Simulation summary

monoclinic MoFeB₈ in No. 12 was studied in DFT-PBE, where its minimum first-shell coordination distance d_min of B equals 1.718 Å and its longest B–neighbour distance in the first coordination sphere equals 2.030 Å.
CrFeB8 in P2/m was studied in DFT-PBEsol, where its minimum first-shell coordination distance d_min of B equals 1.702 Å and its longest B–neighbour distance in the first coordination sphere equals 2.236 Å.